Computed values

Calculations on the VNi2–AlGaN2(000-1) interface with r2SCAN with HSE06 band edges (remark: this method failed its lab check) yield an n-type barrier height of 1.65 eV and a p-type barrier height of 2.54 eV.

With HSE06 with spin–orbit coupling, we obtain for Ge/GaAs0.0625P0.625Sb0.3125 on MgS(110) a barrier height for holes going from the first layer to the second layer of 0.447 eV, a calculated energy gap of the first layer of 0.713 eV and a calculated energy gap of the second layer of 1.505 eV.

With r2SCAN+rVV10, we obtain for the CuI(110) (F-43m)/CdSe(110) (F-43m) interface, lattice match 2 a work of separation (WoS) of 0.22 J/m², a smallest atom-to-atom distance between the two slabs of 2.40 Å and a dipole at the interface of -0.09 eV.

With r2SCAN+rVV10 with HSE06 band edges, we obtain for the MgTi2O5(001) (Cmcm)/AlSb(110) (F-43m) heterojunction a barrier height for holes going from the film to the substrate of -3.87 eV and a barrier height for electrons going from the substrate to the film of -0.97 eV.

Calculations on BaSnO3(100) (Pm-3m) contacted by AuSn4(010) (Ccce) with r2SCAN+rVV10 with HSE06 band edges (remark: this method failed a lab check: a barrier's change between two metals on one substrate) yield an n-type barrier height of -0.22 eV and a p-type barrier height of 2.81 eV.

Calculations on the V2GaC(0001) (P6_3/mmc)/Al4C3(0001) (R-3m) interface with r2SCAN+rVV10 (remark: this method failed a lab check: work of separation) yield a work of interfacial separation of 2.08 J/m².

Calculations on amorphous Ho2O3 on InP with dielectric-dependent PBE0 (remark: a learned potential made the glass; this method failed its lab check; 4f levels left out) yield a calculated band gap of the dielectric of 5.244 eV.

Calculations on the PrB6(111) (Pm-3m)/Pd2Si(0001) (P-62m) interface with r2SCAN+rVV10 yield a work of interfacial separation of 2.16 J/m², a shortest nearest-neighbour distance across the interface of 2.17 Å and a Φ(film) − Φ(substrate) of -0.30 eV.

Calculations on P63/mmc BN(0001) on Fm-3m Pd(111) with r2SCAN+rVV10 (remark: an idealized interface; this method failed its lab check) yield a relaxed-ion inverse interface capacitance of -2.8 m²/F and an added EOT (electronic + ionic response) of -1.0 Å.

With r2SCAN with hybrid band edges, we obtain for a-Ga0.5Zr0.5O1.5N0.17 on GaN (remark: a learned potential made the glass) a barrier height for holes going from the semiconductor to the insulator of 0.573 eV.

With r2SCAN+rVV10, we obtain for the HfTe2/ML MoS2 junction an unrelaxed W_sep of 0.264 J/m², an interlayer spacing at the contact of 3.509 Å, a contact work function of 4.888 eV and a vacuum level (VL) shift due to the added sheet of 0.040 eV.

Calculations on the HfMo2–BP(110) interface with r2SCAN with HSE06 band edges (remark: this method failed its lab check) yield an n-type barrier height of 1.02 eV and a p-type barrier height of 0.92 eV.

With r²SCAN, we obtain for the Os–Ge(100) interface an interfacial energy γ of 1.72 J/m².

Calculations on a-B0.8Mg0.2O1.4 on 4H-SiC with r2SCAN with hybrid band edges (remark: a learned potential made the glass) yield a barrier height for holes going from the semiconductor to the insulator of 3.521 eV.

Calculations on the ScNi2(100) (Fd-3m)/RbBr(100) (Fm-3m) interface with r2SCAN+rVV10 (remark: this method failed a lab check: work of separation) yield a work of interfacial separation of 0.89 J/m².

With r2SCAN+rVV10 with HSE06 band edges, we obtain for the IrTe2/ML HfS2 junction (remark: this method failed a lab check: a barrier's change between two contacts, against spectra) an n-type barrier height of 0.299 eV and a p-type barrier height of 1.754 eV.

Calculations on the Cu3TaTe4(110) (P-43m)/KBr(110) (Fm-3m) interface with r2SCAN+rVV10 yield a work of interfacial separation of 0.51 J/m², a shortest nearest-neighbour distance across the interface of 2.32 Å and an interfacial dipole energy of 1.01 eV.

Calculations on the MoO2(100) (P2_1/c)/Mg2Ge(110) (Fm-3m) interface with r2SCAN+rVV10 yield a shortest nearest-neighbour distance across the interface of 1.95 Å and an interfacial dipole energy of 0.24 eV.

Calculations on the CuAl2(110) (I4/mcm)/AlF3(0001) (R-3c) interface with r2SCAN+rVV10 yield a shortest nearest-neighbour distance across the interface of 1.88 Å and an interfacial dipole energy of -1.25 eV.

With r2SCAN+rVV10 with HSE06 band edges, we obtain for the CaCN2(11-20) (R-3m)/AgInSe2(101) (I-42d) heterojunction a barrier height for holes going from the film to the substrate of -1.07 eV and a barrier height for electrons going from the substrate to the film of 2.90 eV.

With r2SCAN+rVV10, we obtain for Fm-3m Co2MnGe(111) on R-3m Ge4As2Te7(0001) (remark: this method failed a lab check: work of separation) a work of interfacial separation of 2.47 J/m².

Calculations on the Nb3B2(100) (P4/mbm)/WP2(010) (Cmc2_1) interface with r2SCAN+rVV10 yield a work of interfacial separation of 3.86 J/m², a shortest nearest-neighbour distance across the interface of 1.95 Å and a Φ(film) − Φ(substrate) of -1.56 eV.

With r2SCAN+rVV10 with HSE06 band edges, we obtain for a WTeS/WS2 heterobilayer a barrier height for electrons going from the bottom layer to the top layer of -0.569 eV.

Calculations on Fm-3m PbSe(100) on F-43m AlAs(110) with r2SCAN+rVV10 with HSE06 band edges yield a barrier height for holes going from the film to the substrate of 0.53 eV.

With r2SCAN+rVV10 with HSE06 band edges, we obtain for the CdS(111)A (F-43m)/CaAgP(10-10) (P-62m) heterojunction a barrier height for holes going from the film to the substrate of -1.99 eV and a barrier height for electrons going from the substrate to the film of -0.02 eV.

Calculations on Pbca HfO2(010) on Cmcm Ta3N5(110) with r2SCAN+rVV10 yield a work of interfacial separation of 1.90 J/m², a shortest nearest-neighbour distance across the interface of 2.05 Å and an interfacial dipole energy of -0.14 eV.

Calculations on P4/mmm MnGa(001) on Imma Zn2SnO4(001) [spinel (100)] with r2SCAN+rVV10 yield a shortest nearest-neighbour distance across the interface of 1.93 Å.

With dielectric-dependent PBE0, we obtain for amorphous HfO2 on monolayer MoSe2 (remark: a learned potential made the glass; this method failed its lab check) a calculated band gap of the dielectric of 6.232 eV.

With r2SCAN with HSE06 band edges, we obtain for the ErSi–4H-SiC(0001) interface (remark: this method failed its lab check; 4f levels left out) an n-type barrier height of 1.09 eV and a p-type barrier height of 2.04 eV.

Calculations on LaGaO3(001) (Pnma) contacted by PtSi(101) (Pnma) with r2SCAN+rVV10 with HSE06 band edges (remark: this method failed a lab check: a barrier's change between two metals on one substrate) yield an n-type barrier height of 2.42 eV and a p-type barrier height of 3.09 eV.

With r²SCAN, we obtain for the Ta–AlAs(110) interface an interfacial energy γ of 0.81 J/m².

Calculations on the crystalline NiOs/a-HfO2 interface, with 2 interfacial O atoms per nm² with r2SCAN with HSE06 band edges (remark: a learned potential made the glass; doubtful) yield a p-type barrier height of 3.044 eV.